Calculated properties

r²SCAN+rVV10 predicts that zirconium disulfide (0001) grown on aluminum fluoride (0001) has a work of separation per unit area of 0.15 J/m2, a minimum distance across the interface d$_{min}$ of 2.93 Å and an interfacial dipole shift of -0.05 eV.
r²SCAN+rVV10 gives Fm-3m CeO2(111) on P63/mmc BN(0001) a work of separation per unit area of 0.36 J/m2, a minimum distance across the interface d$_{min}$ of 1.56 Å and an interfacial dipole shift of -0.67 eV.